Calculations on the (100) facet of NbPd7 (I4/mmm) (film thickness 5.9 Å) with DFT (r2SCAN) yield a density of states within about 0.2 eV of the Fermi level of 0.822 states/eV per atom.
With DFT (PBEsol), we obtain for the (010) surface of La6RuTe5 (C2/m) (13.4 Å film) a work function of 3.21 eV.
Calculations on the (100) facet of CaScPt2Al (I-4m2) (film thickness 12.5 Å) with DFT (PBEsol) yield a work function of 3.48 eV.
With hybrid DFT (HSE06), we obtain for the (010) facet of Rb2SnZn2Te4 (C2/m) (film thickness 8.9 Å) a mean distance to the nearest neighbour of 2.858 Å, a distance between the film's outermost nuclei of 7.040 Å and a shortest distance between two atoms of 2.502 Å.